At the r2SCAN level, Ti₂PS (R3m, #160) shows a per-atom electron population of the occupied Ti(3d) states of 3.0, an occupied Ti 3d band center relative to the Fermi level of -2.90 eV, a per-atom electron population of the occupied P(3p) states of 3.8, an occupied P 3p band center relative to the Fermi level of -4.46 eV, a per-atom electron population of the occupied S(3p) states of 4.7 and an occupied S 3p band center relative to the Fermi level of -5.35 eV. At the r2SCAN level, NiPt₅Sb (P4/mmm, #123) shows a per-atom electron population of the occupied Sb(5p) states of 3.2 and an occupied Sb 5p band center relative to the Fermi level of -4.73 eV. According to r2SCAN, La₂CoGaSn (P4/mmm, #123) has a per-atom electron population of the occupied La(5d) states of 2.1, an occupied La 5d band center relative to the Fermi level of -2.29 eV, a per-atom electron population of the occupied La(4f) states of 0.2, an occupied La 4f band center relative to the Fermi level of -1.36 eV, a per-atom electron population of the occupied Co(3d) states of 8.0 and an occupied Co 3d band center relative to the Fermi level of -1.97 eV. According to r2SCAN, La₂ScAgO (P4/mmm, #123) has a per-atom electron population of the occupied La(5d) states of 2.3, an occupied La 5d band center relative to the Fermi level of -1.57 eV, a per-atom electron population of the occupied La(4f) states of 0.1, an occupied La 4f band center relative to the Fermi level of -2.13 eV, a per-atom electron population of the occupied Sc(3d) states of 1.6 and an occupied Sc 3d band center relative to the Fermi level of -1.89 eV. At the r2SCAN level, La₂AuGa₃Al₄ (P4̄m2, #115) shows a per-atom electron population of the occupied Ga(4s) states of 1.0, an occupied Ga 4s band center relative to the Fermi level of -7.24 eV, a per-atom electron population of the occupied Ga(4p) states of 2.3, an occupied Ga 4p band center relative to the Fermi level of -3.34 eV, a per-atom electron population of the occupied Al(3p) states of 2.0 and an occupied Al 3p band center relative to the Fermi level of -3.72 eV. At the r2SCAN level, InGaWO₆ (P3̄1c, #163) shows a per-atom electron population of the occupied Ga(4p) states of 0.7, a DOS-weighted average of E − E_VBM over occupied Ga 4p states of -3.64 eV, a per-atom electron population of the occupied W(5d) states of 3.0, a DOS-weighted average of E − E_VBM over occupied W 5d states of -4.11 eV, a per-atom electron population of the occupied O(2p) states of 4.9 and a DOS-weighted average of E − E_VBM over occupied O 2p states of -2.22 eV. At the r2SCAN level, YAuSe₂ (Ima2, #46) shows a per-atom electron population of the occupied Y(4d) states of 1.8, a per-atom electron population of the occupied Au(5d) states of 9.5, a DOS-weighted average of E − E_VBM over occupied Au 5d states of -3.62 eV, a per-atom electron population of the occupied Se(4p) states of 4.7 and a DOS-weighted average of E − E_VBM over occupied Se 4p states of -2.60 eV. According to r2SCAN+rVV10, C₇H₈BrNO₂S (P2₁/c, #14) has a per-atom electron population of the occupied C(2p) states of 2.9, a DOS-weighted average of E − E_VBM over occupied C 2p states of -4.86 eV, a per-atom electron population of the occupied H(1s) states of 0.6, a DOS-weighted average of E − E_VBM over occupied H 1s states of -6.03 eV, a per-atom electron population of the occupied O(2p) states of 4.8 and a DOS-weighted average of E − E_VBM over occupied O 2p states of -3.80 eV. According to r2SCAN, Hf₄Co₂AsP (Pm, #6) has a per-atom electron population of the occupied Hf(5d) states of 3.1, an occupied Hf 5d band center relative to the Fermi level of -2.38 eV, a per-atom electron population of the occupied Co(3d) states of 7.9, an occupied Co 3d band center relative to the Fermi level of -1.84 eV, a per-atom electron population of the occupied As(4s) states of 1.5 and an occupied As 4s band center relative to the Fermi level of -12.29 eV. At the r2SCAN level, La₂Pd₄Sb₃As (P4̄m2, #115) shows a per-atom electron population of the occupied As(4p) states of 3.5 and an occupied As 4p band center relative to the Fermi level of -3.76 eV. At the r2SCAN+rVV10 level, C₁₀H₁₁ClO₄S (P2₁, #4) shows a per-atom electron population of the occupied S(3p) states of 1.4, a DOS-weighted average of E − E_VBM over occupied S 3p states of -6.77 eV, a per-atom electron population of the occupied Cl(3p) states of 5.1 and a DOS-weighted average of E − E_VBM over occupied Cl 3p states of -2.18 eV. At the r2SCAN+rVV10 level, ReSeS (P-1) shows a per-atom electron population of the occupied Re(5d) states of 5.5, a DOS-weighted average of E − E_VBM over occupied Re 5d states of -3.19 eV, a per-atom electron population of the occupied Se(4p) states of 4.3, a DOS-weighted average of E − E_VBM over occupied Se 4p states of -3.13 eV, a per-atom electron population of the occupied S(3p) states of 4.2 and a DOS-weighted average of E − E_VBM over occupied S 3p states of -4.21 eV. According to r2SCAN+U, MgZnMnSiO6 (Cmce) has a per-atom electron population of the occupied O(2p) states of 5.2 and a DOS-weighted average of E − E_VBM over occupied O 2p states of -2.80 eV. At the r2SCAN level, CaEuRh₂Sn₄ (Amm2, #38) shows a per-atom electron population of the occupied Sn(5s) states of 1.4, an occupied Sn 5s band center relative to the Fermi level of -7.67 eV, a per-atom electron population of the occupied Sn(5p) states of 2.7 and an occupied Sn 5p band center relative to the Fermi level of -3.01 eV. According to r2SCAN+U, NpPu₄O₁₀ (I4/m, #87) has a per-atom electron population of the occupied Np(6d) states of 1.3, a DOS-weighted average of E − E_VBM over occupied Np 6d states of -4.08 eV, a per-atom electron population of the occupied Np(5f) states of 3.7, a DOS-weighted average of E − E_VBM over occupied Np 5f states of -0.76 eV, a per-atom electron population of the occupied Pu(6d) states of 1.3 and a DOS-weighted average of E − E_VBM over occupied Pu 6d states of -4.09 eV. At the r2SCAN level, CoPt3 (P4/mmm) shows a per-atom electron population of the occupied Co(3d) states of 7.6, an occupied Co 3d band center relative to the Fermi level of -2.82 eV, a per-atom electron population of the occupied Pt(5d) states of 9.0 and an occupied Pt 5d band center relative to the Fermi level of -3.43 eV. According to r2SCAN, Y₈RuIn₂ (C2/m, #12) has a per-atom electron population of the occupied Y(4d) states of 2.0, an occupied Y 4d band center relative to the Fermi level of -1.45 eV, a per-atom electron population of the occupied Ru(4d) states of 7.5, an occupied Ru 4d band center relative to the Fermi level of -2.18 eV, a per-atom electron population of the occupied In(5s) states of 1.2 and an occupied In 5s band center relative to the Fermi level of -5.89 eV. At the r2SCAN+rVV10 level, GaGeTe₃ (Cmc2₁, #36) shows a per-atom electron population of the occupied Te(5s) states of 1.8, an occupied Te 5s band center relative to the Fermi level of -10.95 eV, a per-atom electron population of the occupied Te(5p) states of 4.1 and an occupied Te 5p band center relative to the Fermi level of -2.50 eV. At the r2SCAN level, BaIrGe3 (I4mm) shows a per-atom electron population of the occupied Ba(5p) states of 5.9, an occupied Ba 5p band center relative to the Fermi level of -13.03 eV, a per-atom electron population of the occupied Ir(5d) states of 8.2, an occupied Ir 5d band center relative to the Fermi level of -2.78 eV, a per-atom electron population of the occupied Ge(4s) states of 1.6 and an occupied Ge 4s band center relative to the Fermi level of -8.26 eV. At the r2SCAN level, MgNi₂Zn (I4/mmm, #139) shows a per-atom electron population of the occupied Ni(3d) states of 9.1, an occupied Ni 3d band center relative to the Fermi level of -1.71 eV, a per-atom electron population of the occupied Zn(3d) states of 10 and an occupied Zn 3d band center relative to the Fermi level of -7.26 eV. At the r2SCAN level, CrZr₂Se₄ (C2/m, #12) shows a per-atom electron population of the occupied Cr(3d) states of 4.9, an occupied Cr 3d band center relative to the Fermi level of -2.20 eV, a per-atom electron population of the occupied Zr(4d) states of 2.9, a per-atom electron population of the occupied Se(4p) states of 4.6 and an occupied Se 4p band center relative to the Fermi level of -4.19 eV. At the r2SCAN level, La₃Ni₃Ga₂ (Cmcm, #63) shows a per-atom electron population of the occupied La(5d) states of 2.3, an occupied La 5d band center relative to the Fermi level of -2.07 eV, a per-atom electron population of the occupied La(4f) states of 0.2, an occupied La 4f band center relative to the Fermi level of -1.45 eV, a per-atom electron population of the occupied Ni(3d) states of 8.9 and an occupied Ni 3d band center relative to the Fermi level of -1.84 eV. According to r2SCAN, Na₃Al(BO₃)₂ (P3̄m1, #164) has a per-atom electron population of the occupied Al(3p) states of 0.8, a DOS-weighted average of E − E_VBM over occupied Al 3p states of -5.63 eV, a per-atom electron population of the occupied B(2p) states of 1.1, a DOS-weighted average of E − E_VBM over occupied B 2p states of -5.17 eV, a per-atom electron population of the occupied O(2p) states of 5.1 and a DOS-weighted average of E − E_VBM over occupied O 2p states of -3.36 eV. According to r2SCAN+rVV10, C₁₂H₉BrClN₃O₃ (Cc, #9) has a per-atom electron population of the occupied C(2p) states of 2.7, a DOS-weighted average of E − E_VBM over occupied C 2p states of -4.87 eV, a per-atom electron population of the occupied H(1s) states of 0.7, a DOS-weighted average of E − E_VBM over occupied H 1s states of -5.30 eV, a per-atom electron population of the occupied O(2p) states of 4.5 and a DOS-weighted average of E − E_VBM over occupied O 2p states of -3.34 eV. At the r2SCAN level, Am(IO₃)₃ (P2₁/c, #14) shows a per-atom electron population of the occupied O(2p) states of 4.8 and a DOS-weighted average of E − E_VBM over occupied O 2p states of -3.78 eV. According to r2SCAN+rVV10, Y8Si3Te4S (R-3m) has a per-atom electron population of the occupied Te(5p) states of 4.6, an occupied Te 5p band center relative to the Fermi level of -3.88 eV, a per-atom electron population of the occupied S(3p) states of 4.7 and an occupied S 3p band center relative to the Fermi level of -5.01 eV. According to r2SCAN, Sr₂CaGe₂ (P4/mbm, #127) has a per-atom electron population of the occupied Ge(4s) states of 1.7, an occupied Ge 4s band center relative to the Fermi level of -7.68 eV, a per-atom electron population of the occupied Ge(4p) states of 3.8 and an occupied Ge 4p band center relative to the Fermi level of -1.44 eV. At the r2SCAN+rVV10 level, Sb₄O₆I (C2/m, #12) shows a per-atom electron population of the occupied Sb(5s) states of 1.5, an occupied Sb 5s band center relative to the Fermi level of -6.59 eV, a per-atom electron population of the occupied Sb(5p) states of 1.5, an occupied Sb 5p band center relative to the Fermi level of -3.95 eV, a per-atom electron population of the occupied O(2p) states of 5.0 and an occupied O 2p band center relative to the Fermi level of -3.58 eV. According to r2SCAN+rVV10, C₁₈H₁₆FeNO₃Re (P1̄, #2) has a per-atom electron population of the occupied Fe(3d) states of 6.7, a DOS-weighted average of E − E_VBM over occupied Fe 3d states of -0.59 eV, a per-atom electron population of the occupied C(2p) states of 2.8, a DOS-weighted average of E − E_VBM over occupied C 2p states of -5.17 eV, a per-atom electron population of the occupied O(2p) states of 4.6 and a DOS-weighted average of E − E_VBM over occupied O 2p states of -4.20 eV. According to r2SCAN+rVV10, NiAuGa₂Te₄ (I4̄, #82) has a per-atom electron population of the occupied Ga(4p) states of 1.9, a per-atom electron population of the occupied Te(5s) states of 1.7, an occupied Te 5s band center relative to the Fermi level of -12.15 eV, a per-atom electron population of the occupied Te(5p) states of 4.3 and an occupied Te 5p band center relative to the Fermi level of -3.74 eV. At the r2SCAN+rVV10 level, C₂H₉N₉O (P1̄, #2) shows a per-atom electron population of the occupied C(2p) states of 1.8, a DOS-weighted average of E − E_VBM over occupied C 2p states of -6.32 eV, a per-atom electron population of the occupied H(1s) states of 0.5, a DOS-weighted average of E − E_VBM over occupied H 1s states of -7.54 eV, a per-atom electron population of the occupied O(2p) states of 4.8 and a DOS-weighted average of E − E_VBM over occupied O 2p states of -3.11 eV. At the r2SCAN level, LiBaAgGeS₄ (I4̄, #82) shows a per-atom electron population of the occupied Ag(4d) states of 9.9, a DOS-weighted average of E − E_VBM over occupied Ag 4d states of -3.26 eV, a per-atom electron population of the occupied Ba(5p) states of 6.0, a DOS-weighted average of E − E_VBM over occupied Ba 5p states of -12.61 eV, a per-atom electron population of the occupied Ge(4s) states of 1.2 and a DOS-weighted average of E − E_VBM over occupied Ge 4s states of -10.48 eV.